Q: What does LAK on r2SCAN geometries give for an O atom (bonded to 3 Ga; 2.73 Å from the defect) at interstitial H (charge -1; as H on metal; nearest metals Ga at 1.7 Å, In at 2.0 Å, Ga at 2.7 Å, In at 3.3 Å and In at 3.3 Å) in a-InGaO (In:Ga = 1:1) (remark: such values missed their lab check; a learned potential made the glass; usually not the lowest form at this charge)?
A: The quadrupole coupling C_Q of ¹⁷O is 5.31 MHz.